First-principles data

dissociative attachment process e + FeI₃ → I + FeI₂⁻ in the gas phase | B2GP-PLYP-D3(BJ)//ωB97X-D3(BJ) (remark: not checked against measurements) | reaction threshold energy from thermochemistry at 0 K: -1.24 eV
the gas-phase ion-pair formation e⁻ + MnH(CO)4 → Mn(CO)4⁺ + H⁻ + e⁻ | PBE0-D3(BJ)//ωB97X-D3(BJ) (remark: not checked against measurements; a ground state's spin is unsure) | reaction threshold energy from thermochemistry at 0 K: 9.05 eV
the gas-phase ion-pair formation e⁻ + BF(NH2)2 → BF(NH2)⁺ + NH2⁻ + e⁻ | ωB97M-V//ωB97X-D3(BJ) (remark: not checked against measurements) | reaction threshold energy from thermochemistry at 0 K: 12.00 eV
electron-impact dissociative attachment of MoSCl₄ gas forming MoCl₄ and S⁻ | r2SCAN-D4//ωB97X-D3(BJ) (remark: not checked against measurements) | reaction threshold energy from thermochemistry at 0 K: 0.95 eV